First-principles data

O3 adsorbate on clean α-quartz SiO2(0001), siloxane-terminated, associative (non-dissociative) adsorption at 0.70 nm⁻² by HSE06-D3//r2SCAN+rVV10 (remark: not checked against measurements) -> adsorption energy, defined as E(adsorbate/surface) − E(surface) − E(free adsorbate) -0.17 eV